Computed values

According to HSE06 on r2SCAN geometries, an O atom (bonded to 4 In; 3.58 Å from the defect) at interstitial H (charge -1; as a hydroxyl; nearest metals Zn at 2.3 Å, Zn at 2.5 Å, In at 2.6 Å, In at 2.6 Å and In at 2.9 Å) in amorphous In-Ga-Zn oxide (In:Ga:Zn = 3:1:2) (remark: such values missed their lab check; a learned potential made the glass; it may ionize in a larger cell; metals trap two of the electrons, and in HSE06 such forms are almost never as stable as charge +1) has a ¹⁷O quadrupole coupling C_Q (eQV_zz/h) of 2.93 MHz.
At the scalar-relativistic r2SCAN level, a neutral Ru atom interacting with a neutral Re atom in vacuum (different orbitals for different spins, lowest state found) shows a ⟨S²⟩ at 0.35 Å of 1.75, a ⟨S²⟩ at 0.4 Å of 3.76, a ⟨S²⟩ at 0.45 Å of 8.76, a ⟨S²⟩ at 0.5 Å of 8.75, a ⟨S²⟩ at 0.6 Å of 8.75 and a ⟨S²⟩ at 0.7 Å of 8.75.